At the MACE-MPA-0 (machine-learned potential) level, BaPb2Nb2O8 (R3m) shows a formation energy of -2.35 eV/atom.

At the r2SCAN meta-GGA level, the (101) surface plane of W3MoCr2 (P4/mmm) (t_film = 5.8 Å) shows a mean distance to the nearest neighbour of 2.589 Å, a distance between the film's outermost nuclei of 4.973 Å and a shortest distance between two atoms of 2.487 Å.

According to BLYP+U+D3(BJ)-ATM, a neutral Si self-interstitial in BaUSi2O8 (Cmcm) (periodic cell with 24 atoms) has a theoretical gap between filled and empty levels of 1.373 eV.

At the r2SCAN meta-GGA level, a neutral missing O atom (next to 2 Al, 1 V and 1 Zn) in ZnVAlO4 (Imma) (periodic cell with 28 atoms) shows a mean outward shift of the defect site's first shell of neighbours of -0.098 Å and a largest shift of a host atom of 0.421 Å.